Simulation summary

Co in solid solution in trigonal diniobium nitride in P$\bar{3}$1m (rich limits from the elemental reference phases or the onset of spontaneous vacancy formation, neglecting secondary compound phases) was studied in RPBE on r²SCAN geometries (remark: the same calculation in r2SCAN missed its lab check; this route is in doubt), where its equilibrium activation energy Q for diffusion via Nb vacancies in the Nb-rich limit, measured from its lowest-energy site equals 4.90 eV and its equilibrium activation energy for diffusion by the Nb vacancy mechanism, relative to its most stable site (N-rich limit) equals 3.68 eV.